Calculated properties

Co6Zr2B [Fm-3m] / r2SCAN+rVV10 / density of states within about 0.4 eV of the Fermi energy: 0.392 states/eV per atom / spin polarization near the Fermi level: -54.23 % / maximum site-projected spin moment: 0.723 Bohr magnetons
In2MgSr8 [Immm] / PET-OMat-S (machine-learned potential) (remark: without LO-TO splitting) / top zone-centre optical mode: 148 cm^-1
NiCoIr2 [I-4m2] / r2SCAN meta-GGA / density of states within about 0.2 eV of the Fermi energy: 1.140 states/eV per atom / mean Fermi velocity ⟨v_F⟩: 3.415 10⁵ m/s / arithmetic mean of the Voigt and Reuss shear moduli: 168.7 GPa / E_VRH: 430.3 GPa / c11: 456.9 GPa / c12: 253.1 GPa
HfCuTlS3 [Cmcm], (110) surface plane, 10.6 Å film / sX-LDA / EA: 3.94 eV